DFT results

| compound | space group | system | theory | ²⁷Al CQ [MHz] | spin density integrated over the atom's Voronoi cell [electrons] |
|---|---|---|---|---|---|
| wurtzite AlN | P63mc | Li on Al's site next to Si on Al's site, charge 0, spin 1/2, about C1 symmetry, nucleus: Al with 4 N at 1.86 to 1.92 Å, 1.88 Å from the atom with the most spin | DD-PBE0 on HSE06 geometries | -4.59 | -0.001 |
| α-Al2O3 | R-3c | interstitial Co, charge +2, spin 3/2, about Ci symmetry, nucleus: Al with 6 O at 1.81 to 2.08 Å, 2.84 Å from the atom with the most spin, mean of 2 alike | r2SCAN on HSE06 geometries | -2.56 | 0.000 |